Crystal; System; Theory; Remark; log10 of the permeation coefficient in mol/(m·s·Pa) (low-pressure limit, 200 °C, median of 5 cells); log10 of the permeation coefficient in mol/(m·s·Pa) (low-pressure limit, 400 °C, median of 5 cells); log10 of the permeation coefficient in mol/(m·s·Pa) (low-pressure limit, 900 °C, median of 5 cells)
amorphous SiO2 of low density; one H2O molecule; transition-state theory on r2SCAN+rVV10; "not checked against measurements; the glass is a bond-switching model; uncertain by an order of magnitude or more; a real film may be far more permeable; in some cells what the saddle joins is unconfirmed, or a lower path may be missing, or the top is approximate, as no saddle converged, or one of the path's saddles is unconfirmed, so the barrier may be too low"; -12.0; -12.5; -12.9